Q: What does RPBE on r2SCAN geometries give for iridium impurity atoms dissolved in Si2W (I4/mmm) (rich limits set by the pure elements or spontaneous vacancies, ignoring other compounds) (remark: the same calculation in r2SCAN missed its lab check; may not be converged with the cell's size; this route is in doubt)?
A: The activation energy for W-vacancy-mediated diffusion at equilibrium under W-rich conditions, referenced to the most stable site is 8.77 eV, the equilibrium Ea for Si-vacancy-assisted diffusion from the ground-state site, W-rich is 2.46 eV, the equilibrium Ea for W-vacancy-assisted diffusion from the ground-state site, Si-rich is 7.86 eV and the activation energy for Si-vacancy-mediated diffusion at equilibrium under Si-rich conditions, referenced to the most stable site is 4.28 eV.

Q: What does r2SCAN meta-GGA give for an O atom (bonded to 3 In and 1 Zn; 3.37 Å from the defect) at an O vacancy (charge 0; the missing O was bonded to 1 In and 3 Zn; nearest metals Zn at 1.7 Å, In at 1.8 Å, Zn at 2.1 Å, Zn at 2.2 Å and Zn at 3.2 Å) in non-crystalline In-Zn oxide of metal composition In:Zn = 1:5 (remark: such values missed their lab check; a learned potential made the glass; includes a lasting rearrangement of the glass)?
A: The ¹⁷O quadrupolar coupling constant C_Q is -1.84 MHz and the EFG asymmetry parameter η is 0.52.